Computed values

formula  space group  experimental value  functional  result
Cl<sub>3</sub>H<sub>9</sub>N<sub>3</sub>Rh  P2<sub>1</sub>/m, No. 11  Cl3H9N3Rh (phase not stated): refractive index = 1.766 (least principal value)  r2SCAN+rVV10 shifted to the HSE06 gap  refractive index at 589 nm in a direction 24° from the a axis 1.82; principal refractive index at 589 nm (axis inclined 29° to c) 1.84; refractive index n along [010] at λ = 589 nm 1.86
MnAs4  C2/m  -  r²SCAN  ρλ product along the least favorable axis 39.7 ×10⁻¹⁶ Ω m²
Cu<sub>5</sub>Pd<sub>7</sub>Y  Imm2, No. 44  -  r²SCAN  colour parameter L* 80; a* coordinate in CIELAB color space 1; CIE b* 2; C* value in CIELAB color space 2
InY  Cmcm, No. 63  -  r²SCAN  DOS at the Fermi level 0.62 per eV per atom
AlRu<sub>5</sub>Si<sub>2</sub>Y<sub>2</sub>  P4/mbm, No. 127  -  r²SCAN  ρλ product along the least favorable axis 29.2 ×10⁻¹⁶ Ω m²
BaO<sub>3</sub>Se  P2<sub>1</sub>/m, No. 11  -  GW (G0W0 from r2SCAN)  theoretical minimum direct energy gap 6.55 eV; spectral weight of the quasiparticle peak at the VBM 0.79; renormalisation factor Z at the conduction-band minimum 0.83; theoretical band-gap energy (incl. SOC) 6.55 eV; theoretical spin-orbit-corrected direct band-gap energy 6.55 eV
ordered Sr<sub>0.25</sub>Ca<sub>0.75</sub>Pd<sub>2</sub>  R3m, No. 160  -  r²SCAN  mean Bader basin volume V<sub>Bader</sub> of Sr 17.5 Å^3; mean Bader basin volume V<sub>Bader</sub> of Ca 13.7 Å^3; mean Bader basin volume V<sub>Bader</sub> of Pd 21.4 Å^3
Hf<sub>3</sub>Ni<sub>7</sub>P<sub>4</sub>  C2/m, No. 12  -  r²SCAN  distance between the nearest nickel and phosphorus atoms 2.25 Å; distance between the nearest hafnium and phosphorus atoms 2.68 Å
Hg<sub>2</sub>La  P6/mmm, No. 191  -  r²SCAN  DOS at the Fermi level 0.70 per eV per atom
AlGe<sub>2</sub>NdO<sub>7</sub>  P2<sub>1</sub>/c, No. 14  -  r²SCAN  m*<sub>DOS</sub> (electrons) 0.41 m_0; electron effective density of states (Nc) at room temperature 6.6e+18 cm^-3; energy difference between the first and second conduction bands 1.13 eV; hole effective mass m<sub>h</sub>* 3.0 m_0; density of states effective mass of holes 4.5 m_0; N<sub>v</sub> at room temperature 2.4e+20 cm^-3
Er<sub>2</sub>O<sub>2</sub>Se  P-3m1, No. 164  -  r²SCAN  E<sub>form</sub> -3.48 eV atom⁻¹
Sn<sub>2</sub>TaTi<sub>3</sub>  P-3m1, No. 164  -  r²SCAN  magnetization M 0.00 Bohr magnetons per atom
Ca<sub>2</sub>O<sub>8</sub>Pt<sub>3</sub>  C2/m, No. 12  -  r²SCAN  stiffness matrix element C<sub>44</sub> 51.6 GPa; stiffness matrix element C<sub>55</sub> 44.7 GPa; stiffness matrix element C<sub>66</sub> 26.7 GPa; stiffness matrix element C<sub>15</sub> -5.6 GPa; stiffness matrix element C<sub>25</sub> -11.0 GPa; stiffness matrix element C<sub>35</sub> -19.2 GPa
CuMnO<sub>3</sub>SSr<sub>2</sub>  P4/nmm, No. 129  -  r²SCAN  plasma energy 1.08 eV; v<sub>F</sub>,rms 2.15 ×10⁵ m/s; ρ<sub>0λ</sub> product 110 ×10⁻¹⁶ Ω m²; minimum unscreened plasma frequency 0.46 eV; ω<sub>p</sub>,max 1.28 eV; figure of merit ρλ along the optimal transport axis 82.9 ×10⁻¹⁶ Ω m²
Rh4Zn3Ge  I4/mmm  -  r²SCAN  4p orbital population per Ge atom (occupied states) 2.9; normalized first moment of the occupied Ge 4p projected density of states about E<sub>F</sub> -4.61 eV
Al<sub>2</sub>Au<sub>4</sub>MgZn  R-3m, No. 166  -  r²SCAN  imaginary part of the interband dielectric function at 0.5 eV 57; imaginary part of the interband dielectric function at 0.75 eV 24; imaginary part of the interband dielectric function at 1 eV 21; imaginary part of the interband dielectric function at 1.25 eV 27; imaginary part of the interband dielectric function at 1.5 eV 34; imaginary part of the interband dielectric function at 2 eV 24